Computed values

* Zr₆Ga₂C (P2₁/c, no. 14): r2SCAN meta-GGA average energy of a set of vacancies 2.43 eV